Simulation summary

NH$_4$Al(CO$_3$)(OH)$_2$ (space group Pnma), hole transport / r2SCAN + SOC (remark: The holes are so heavy that they may hop rather than move in bands, which the calculation assumes) / Seebeck coefficient at 300 K and a carrier concentration of 1e+18 cm⁻³ 699 μV/K / Seebeck coefficient at 300 K and a carrier concentration of 1e+19 cm⁻³ 501 μV/K / Seebeck coefficient at 300 K and a carrier concentration of 1e+20 cm⁻³ 305 μV/K / Seebeck coefficient at 300 K and a carrier concentration of 1e+21 cm⁻³ 128 μV/K
AgB$_3$O$_5$ (space group Pna2$_1$) / r²SCAN (remark: signs depend on the cell's orientation) / piezoelectric tensor component e$_{15}$ 0.01 C/m2 / piezoelectric tensor component e$_{24}$ 0.14 C/m2 / piezoelectric tensor component e$_{31}$ -0.24 C/m2 / piezoelectric tensor component e$_{32}$ 0.52 C/m2 / piezoelectric tensor component e$_{33}$ -0.25 C/m2
BeAg2SiS4 (space group No. 82) / r²SCAN (remark: signs depend on the cell's orientation) / r41 (ionic) -1.10 pm/V / r63 (ionic) -0.98 pm/V / r13 (ionic) -0.15 pm/V / r51 (ionic) 0.12 pm/V
Cd3Se2S (space group Cc) / r2SCAN+rVV10 and r2SCAN / elastic tensor component C$_{11}$ 82.3 GPa / elastic tensor component C$_{12}$ 47.1 GPa / elastic tensor component C$_{13}$ 42.1 GPa / elastic tensor component C$_{22}$ 82.2 GPa / elastic tensor component C$_{23}$ 42.3 GPa / elastic tensor component C$_{33}$ 87.0 GPa
SnBa (space group Cmcm) / HSE06 + SOC / Seebeck coefficient S of the undoped material at 300 K -3 μV/K / Seebeck coefficient S of the undoped material at 600 K -6 μV/K / Seebeck coefficient S of the undoped material at 900 K -12 μV/K
C$_4$H$_{10}$CuIN$_2$ (space group C2/m), hole transport / r2SCAN + SOC / Seebeck coefficient at 600 K and a carrier concentration of 1e+18 cm⁻³ 720 μV/K / Seebeck coefficient at 600 K and a carrier concentration of 1e+19 cm⁻³ 522 μV/K / Seebeck coefficient at 600 K and a carrier concentration of 1e+20 cm⁻³ 323 μV/K / Seebeck coefficient at 600 K and a carrier concentration of 1e+21 cm⁻³ 117 μV/K
Zn$_2$Ba$_2$O$_2$TeSe (space group P3m1) / r²SCAN / E$_f$ -1.9 eV per atom
Sn$_3$Mg$_2$O$_8$ (space group P6$_3$mc), conduction electrons / r2SCAN + SOC / Seebeck coefficient at 900 K and a carrier concentration of 1e+18 cm⁻³ -486 μV/K / Seebeck coefficient at 900 K and a carrier concentration of 1e+19 cm⁻³ -291 μV/K / Seebeck coefficient at 900 K and a carrier concentration of 1e+20 cm⁻³ -120 μV/K